Calculated properties

Q: What does r2SCAN give for W2CuP3 (C2/m)?
A: The free-carrier plasma frequency is 2.72 eV, the root-mean-square Fermi velocity is 3.49 ×10⁵ m/s, the ρ·λ is 24.3 ×10⁻¹⁶ Ω m², the minimum unscreened plasma frequency is 2.50 eV, the largest principal value of ωp is 3.10 eV and the figure of merit ρλ along the optimal transport axis is 18.8 ×10⁻¹⁶ Ω m².

Task: estimate the r2SCAN result for intermetallic Ta₅Nb₅Ir₂ (C2/m, monoclinic).
Answer: free-carrier plasma frequency 4.13 eV, root-mean-square Fermi velocity 4.80 ×10⁵ m/s, ρ·λ 14.7 ×10⁻¹⁶ Ω m², minimum unscreened plasma frequency 3.97 eV, largest principal value of ωp 4.40 eV and figure of merit ρλ along the optimal transport axis 13.0 ×10⁻¹⁶ Ω m²

Task: estimate the r2SCAN result for Mg3Zr12Ti (P4/mmm).
Answer: free-carrier plasma frequency 2.43 eV, root-mean-square Fermi velocity 2.15 ×10⁵ m/s, ρ·λ 19.3 ×10⁻¹⁶ Ω m², minimum unscreened plasma frequency 2.07 eV, largest principal value of ωp 2.59 eV and figure of merit ρλ along the optimal transport axis 16.6 ×10⁻¹⁶ Ω m²

Q: What does r2SCAN give for Ta₅Cu₄Ge₄ (tantalum copper germanide) (I4/m, tetragonal)?
A: The free-carrier plasma frequency is 2.65 eV, the root-mean-square Fermi velocity is 3.94 ×10⁵ m/s, the ρ·λ is 28.5 ×10⁻¹⁶ Ω m², the minimum unscreened plasma frequency is 2.33 eV, the largest principal value of ωp is 3.21 eV and the figure of merit ρλ along the optimal transport axis is 20.3 ×10⁻¹⁶ Ω m².

Q: What does r2SCAN give for Au₃SnSb₂ (gold tin antimonide) (I4/mmm, tetragonal)?
A: The free-carrier plasma frequency is 7.78 eV, the root-mean-square Fermi velocity is 12.4 ×10⁵ m/s, the ρ·λ is 10.7 ×10⁻¹⁶ Ω m², the minimum unscreened plasma frequency is 3.62 eV, the largest principal value of ωp is 9.17 eV and the figure of merit ρλ along the optimal transport axis is 7.84 ×10⁻¹⁶ Ω m².

Task: estimate the r2SCAN result for intermetallic BaRuAl₄ (Pmma, orthorhombic).
Answer: free-carrier plasma frequency 3.65 eV, root-mean-square Fermi velocity 4.62 ×10⁵ m/s, ρ·λ 18.6 ×10⁻¹⁶ Ω m², minimum unscreened plasma frequency 2.15 eV, largest principal value of ωp 4.41 eV and figure of merit ρλ along the optimal transport axis 13.3 ×10⁻¹⁶ Ω m²

Task: estimate the r2SCAN result for Ba2ZnIn2 (C2/m).
Answer: free-carrier plasma frequency 2.22 eV, root-mean-square Fermi velocity 3.15 ×10⁵ m/s, ρ·λ 33.7 ×10⁻¹⁶ Ω m², minimum unscreened plasma frequency 1.94 eV, largest principal value of ωp 2.57 eV and figure of merit ρλ along the optimal transport axis 25.3 ×10⁻¹⁶ Ω m²

Task: estimate the r2SCAN result for intermetallic PtPb₄ (P4/nbm, tetragonal).
Answer: free-carrier plasma frequency 4.73 eV, root-mean-square Fermi velocity 6.79 ×10⁵ m/s, ρ·λ 16.4 ×10⁻¹⁶ Ω m², minimum unscreened plasma frequency 4.62 eV, largest principal value of ωp 4.94 eV and figure of merit ρλ along the optimal transport axis 15.1 ×10⁻¹⁶ Ω m²

Q: What does r2SCAN give for La₂Pt₄SnSi₃ (lanthanum platinum tin silicide) (P-4m2, tetragonal)?
A: The free-carrier plasma frequency is 4.54 eV, the root-mean-square Fermi velocity is 5.26 ×10⁵ m/s, the ρ·λ is 13.5 ×10⁻¹⁶ Ω m², the minimum unscreened plasma frequency is 2.69 eV, the largest principal value of ωp is 5.22 eV and the figure of merit ρλ along the optimal transport axis is 10.4 ×10⁻¹⁶ Ω m².

Q: What does r2SCAN give for Ba₄Ge₂O (P2₁/m, monoclinic)?
A: The free-carrier plasma frequency is 0.77 eV, the root-mean-square Fermi velocity is 2.21 ×10⁵ m/s, the ρ·λ is 202 ×10⁻¹⁶ Ω m², the minimum unscreened plasma frequency is 0.54 eV, the largest principal value of ωp is 0.89 eV and the figure of merit ρλ along the optimal transport axis is 150 ×10⁻¹⁶ Ω m².

Q: What does r2SCAN give for intermetallic PuPt₅ (F-43m, cubic)?
A: The free-carrier plasma frequency is 3.13 eV, the root-mean-square Fermi velocity is 2.83 ×10⁵ m/s and the ρ·λ is 16.4 ×10⁻¹⁶ Ω m².

Task: estimate the r2SCAN+rVV10 result for Cs3IBr (P21/m).
Answer: free-carrier plasma frequency 1.10 eV, root-mean-square Fermi velocity 3.76 ×10⁵ m/s, ρ·λ 154 ×10⁻¹⁶ Ω m², minimum unscreened plasma frequency 0.24 eV, largest principal value of ωp 1.87 eV and figure of merit ρλ along the optimal transport axis 54.0 ×10⁻¹⁶ Ω m²